crystal & theory & result \\
\hline
a-Ti$_{0.50}$(Si,Ge)0.50/Si$_{0.5}$Ge$_{0.5}$ (wide contact sample 6, dopant: As on Ge, plane 4, site 6, NN: 2 Ge, 2 Si) & r2SCAN (VASP, unrelaxed, cells: 2) & segregation energy ΔE$_{seg}$ vs. bulk -0.64 eV; change in electron Schottky barrier height -0.459 eV \\
As for Si in plane 3 (site 4, with 4 Si as neighbours) at a contact of amorphous Ti0.50Si0.50 on Si, sample 14 & HSE06 + spin-orbit coupling & segregation energy ΔE$_{seg}$ vs. bulk -0.91 eV; change in electron Schottky barrier height -0.085 eV \\
Ga substituting for Si in plane 5 (site 3, 4 Si neighbors) at the a-Ti$_{0.50}$Si$_{0.50}$/Si interface, wide sample 3 & HSE06 (our DFT code, unrelaxed, k points: 2) & segregation energy ΔE$_{seg}$ vs. bulk -0.94 eV; change in electron Schottky barrier height 0.471 eV \\
substitutional B on Si site 4 of plane 3, with 4 Si nearest neighbors, in sample 14 of an amorphous Ti$_{0.50}$Si$_{0.50}$ contact to Si & HSE06 (VASP, unrelaxed, k points: 2) & segregation energy ΔE$_{seg}$ vs. bulk -0.85 eV; change in electron Schottky barrier height 0.390 eV \\
tin interstitial at site 1 (4 Ti and 5 Si neighbours) in an amorphous Ti$_{0.50}$Si$_{0.50}$ contact layer on silicon (sample 23) & r2SCAN (our DFT code, unrelaxed, k points: 2, spin orbit: False) & segregation energy ΔE$_{seg}$ vs. bulk 0.79 eV; change in electron Schottky barrier height -0.164 eV \\
Sb for Si in plane 1 (site 2, with 1 Ti and 4 Si as neighbours) at a contact of amorphous Ti0.50Si0.50 on Si, wide sample 9 & HSE06 + spin-orbit coupling & segregation energy ΔE$_{seg}$ vs. bulk -1.17 eV; change in electron Schottky barrier height -0.086 eV \\
Si-site Al at the junction of amorphous Ti$_{0.50}$(Si,Ge)0.50 with Si$_{0.5}$Ge$_{0.5}$ (wide sample no. 3, plane 3, site no. 1, local environment: 1 Ge, 3 Si) & HSE06 (our DFT code, unrelaxed) & segregation energy ΔE$_{seg}$ vs. bulk -0.31 eV; change in electron Schottky barrier height 0.263 eV \\
sulfur replacing silicon at site 1 (surrounded by 2 Ti and 5 Si) in atomic plane 1 of sample 2 of an amorphous Ti$_{0.62}$Si$_{0.38}$ contact on silicon & HSE06 + spin-orbit coupling & segregation energy ΔE$_{seg}$ vs. bulk -1.59 eV; change in electron Schottky barrier height 0.016 eV \\
a-Ti$_{0.50}$(Si,Ge)0.50/Si$_{0.5}$Ge$_{0.5}$ (wide contact sample 9, dopant: C on Ge, plane 2, site 5, NN: 3 Ge, 1 Si) & r2SCAN (VASP, relaxed, k points: 3) & segregation energy ΔE$_{seg}$ vs. bulk 0.32 eV; change in electron Schottky barrier height 0.011 eV; V$_{doped}$ − V$_{undoped}$ -15.2 Å3 \\
P for Si in plane 2 (site 4, with 1 Ti and 4 Si as neighbours) at a contact of amorphous Ti0.33Si0.67 on Si, sample 2 & r2SCAN (VASP, relaxed, k points: 4) & segregation energy ΔE$_{seg}$ vs. bulk -0.44 eV; change in electron Schottky barrier height -0.147 eV; V$_{doped}$ − V$_{undoped}$ -3.65 Å3 \\
a-Ti$_{0.50}$(Si,Ge)0.50/Si$_{0.5}$Ge$_{0.5}$ contact sample 10 with interstitial S in the film (site 3, neighbors: 3 Ti, 1 Ge, 3 Si) & HSE06 + spin-orbit coupling & segregation energy ΔE$_{seg}$ vs. bulk -2.71 eV; change in electron Schottky barrier height -0.03 eV \\
Sb for Si in plane 1 (site 1, with 1 Co and 3 Si as neighbours) at a contact of amorphous Co0.50Si0.50 on Si, sample 2 & HSE06 + spin-orbit coupling & segregation energy ΔE$_{seg}$ vs. bulk -1.16 eV; change in electron Schottky barrier height -0.230 eV \\
B for Si in plane 3 (site 1, with 4 Si as neighbours) at a contact of amorphous Ni0.50Si0.50 on Si, sample 4 & r2SCAN (VASP, relaxed) & segregation energy ΔE$_{seg}$ vs. bulk -0.1 eV; change in electron Schottky barrier height 0.423 eV; V$_{doped}$ − V$_{undoped}$ -11.5 Å3 \\
amorphous Ti$_{0.50}$Ge$_{0.50}$ contact on Ge (sample 3) with B in place of the Ge atom at site 5 in the film (adjacent to 5 Ti and 3 Ge) & r2SCAN (VASP, relaxed) & segregation energy ΔE$_{seg}$ vs. bulk 0.44 eV; change in electron Schottky barrier height 0.013 eV; V$_{doped}$ − V$_{undoped}$ -4.75 Å3 \\
P substituting for Ge in plane 3 (site 3, 3 Ge and 1 Si neighbors) at the a-Ti$_{0.33}$(Si,Ge)0.67/Si$_{0.5}$Ge$_{0.5}$ interface, sample 3 & HSE06 + spin-orbit coupling & segregation energy ΔE$_{seg}$ vs. bulk -0.4 eV; change in electron Schottky barrier height -0.839 eV \\
B for Si in plane 1 (site 1, with 2 Ge and 2 Si as neighbours) at a contact of amorphous Ti0.33(Si,Ge)0.67 on Si0.5Ge0.5, sample 2 & HSE06 + spin-orbit coupling & segregation energy ΔE$_{seg}$ vs. bulk -0.06 eV; change in electron Schottky barrier height 0.224 eV \\